Q: What does r2SCAN-D4//ωB97X-D3(BJ) give for gaseous MoCl3(NEtMe) (name: trichloro(ethylmethylamido)molybdenum) (remark: the singlet is spin-contaminated, so the true gap is probably about twice this)?
A: The electronic energy of the singlet relative to the triplet is 0.33 eV.